Sn₂InBr₅ [I4/mcm]
functional: HSE06 hybrid DFT
Nv*K* (electrons, HSE06): 3.9
HSE06 electron effective mass along the lightest direction: 0.30 m_e
minimum vertical separation between the two lowest conduction bands near the CBM (HSE06): 0.41 eV
assured n-type complexity factor calculated with the HSE06 hybrid functional: 3.1
assured HSE06 electron DOS effective mass: 0.94 m_e
min[E_CB2(k) − E_CB1(k)] for k near the CBM (HSE06, up to 5 eV): 0.41 eV

InGeSe [R3̄m]
functional: HSE06 hybrid DFT
Nv*K* (electrons, HSE06): 1
HSE06 electron effective mass along the lightest direction: 0.08 m_e
largest principal electron effective mass (HSE06): 0.16 m_e
minimum vertical separation between the two lowest conduction bands near the CBM (HSE06): 0.81 eV
assured n-type complexity factor calculated with the HSE06 hybrid functional: 1
assured HSE06 electron DOS effective mass: 0.10 m_e

CuInSnS4 [Imma]
functional: HSE06 hybrid DFT
Nv*K* (electrons, HSE06): 2
HSE06 electron effective mass along the lightest direction: 0.40 m_e
largest principal electron effective mass (HSE06): 0.54 m_e
minimum vertical separation between the two lowest conduction bands near the CBM (HSE06): 0.00 eV
assured n-type complexity factor calculated with the HSE06 hybrid functional: 2
assured HSE06 electron DOS effective mass: 0.71 m_e

orthorhombic MgGeN2 [Pna21]
functional: HSE06 hybrid DFT
Nv*K* (electrons, HSE06): 1
HSE06 electron effective mass along the lightest direction: 0.26 m_e
largest principal electron effective mass (HSE06): 0.28 m_e
minimum vertical separation between the two lowest conduction bands near the CBM (HSE06): 2.31 eV
assured n-type complexity factor calculated with the HSE06 hybrid functional: 1
assured HSE06 electron DOS effective mass: 0.26 m_e

In₆TeO₁₂ [R3̄]
functional: HSE06 hybrid DFT
Nv*K* (electrons, HSE06): 1
HSE06 electron effective mass along the lightest direction: 0.22 m_e
largest principal electron effective mass (HSE06): 0.24 m_e
assured n-type complexity factor calculated with the HSE06 hybrid functional: 1
assured HSE06 electron DOS effective mass: 0.23 m_e
min[E_CB2(k) − E_CB1(k)] for k near the CBM (HSE06, up to 5 eV): 3.86 eV

normal spinel magnesium thioindate
functional: HSE06 hybrid DFT
Nv*K* (electrons, HSE06): 2.3
HSE06 electron effective mass along the lightest direction: 0.39 m_e
largest principal electron effective mass (HSE06): 0.39 m_e
minimum vertical separation between the two lowest conduction bands near the CBM (HSE06): 0.01 eV
assured n-type complexity factor calculated with the HSE06 hybrid functional: 2.3
assured HSE06 electron DOS effective mass: 0.68 m_e

SbCl₄F [I4̄]
functional: HSE06 hybrid DFT
Nv*K* (electrons, HSE06): 1.1
HSE06 electron effective mass along the lightest direction: 0.40 m_e
largest principal electron effective mass (HSE06): 1.03 m_e
minimum vertical separation between the two lowest conduction bands near the CBM (HSE06): 1 eV
assured n-type complexity factor calculated with the HSE06 hybrid functional: 1.1
assured HSE06 electron DOS effective mass: 0.70 m_e

In₂AgAsTe₂ [I4̄m2]
functional: HSE06 hybrid DFT
Nv*K* (electrons, HSE06): 0.8
HSE06 electron effective mass along the lightest direction: 0.05 m_e
largest principal electron effective mass (HSE06): 0.06 m_e
minimum vertical separation between the two lowest conduction bands near the CBM (HSE06): 1.48 eV
assured n-type complexity factor calculated with the HSE06 hybrid functional: 0.8
assured HSE06 electron DOS effective mass: 0.05 m_e